DFT results

PBEsol run on scandium indium aluminum nitride Sc₂InAlN₄ (R-3m, No. 166) finished: CBM effective mass = 0.52 m0